Simulation summary

compound  symmetry  case  functional  remark  result
Ca2CdSbBi (100) surface  #36  7.0 Å thick film  GGA-PBEsol  -  electron affinity 3.9 eV
Cr3Si-type Mo3Sn  -  gold substituting for molybdenum, sublattice concentration 1/24  GGA-PBEsol  -  substitution energy 1.7 eV
SnZr2MoS8  #12  neutral vacant sulfur site (next to 1 Sn and 2 Zr), 24-atom supercell, referenced to the pure elements  GGA-PBEsol  -  defect formation energy 1.8 eV
Ti5Zn4Al  #123  -  r²SCAN  doubtful  lowest optical phonon at the zone centre (negative if imaginary) 70.76 cm⁻¹
ordered Mg0.5Zn0.5Sc (110) surface  #99  8.9 Å thick film  AM05  -  work function 2.6 eV
ordered Ge0.25Si0.75 (100) surface  #59  H-terminated 9.7 Å slab  HSE  -  ionization potential 5.0 eV
TaNb4VN6  #146  neutral vanadium antisite on the tantalum site, 48-atom supercell, referenced to the pure elements  BEEF-vdW  doubtful: it includes the strain energy of another functional's geometry  defect formation energy 0.2 eV
Mn2FeB2  #127  -  GGA-PBEsol  -  net moment 0.9 μB per atom
Rh2Zn4GeSi (11-20) surface  #187  6.1 Å thick film  GGA-PBEsol  doubtful: the cells may differ in a second way, such as a distortion that only some of them made, so their differences needn't come from the stated change  density of states within about 0.2 eV of the Fermi level 0.472 states/eV per atom
Co2PdSi2  P4/mbm  (100) surface, 6.6 Å film  r²SCAN+rVV10  -  surface energy 2.4 J/m²
La2Pd4Ge3As  #99  neutral vacant palladium site (next to 2 As and 2 Ge), 30-atom supercell, referenced to the pure elements  r²SCAN  -  defect formation energy 1.1 eV
La2CrO6  C2/c  (001) surface, 8.0 Å film  r²SCAN  -  ionization potential 5.2 eV
InGeS3  -  tellurium substituting for sulfur in a sheet, 16.7% Te doping  GGA-PBEsol  doubtful  electron affinity 4.6 eV
La3Rh2PtSn3  #157  neutral platinum antisite on the rhodium site, 27-atom supercell, referenced to the pure elements  AM05  doubtful: it includes the strain energy of another functional's geometry  defect formation energy -0.8 eV
AuAg2Sn (100) surface  #119  8.6 Å thick film  HSE  -  density of states within about 0.2 eV of the Fermi level 0.310 states/eV per atom
fcc iridium  #225  -  GGA-PBEsol  -  density of states within about 0.4 eV of the Fermi level 0.899 states/eV per atom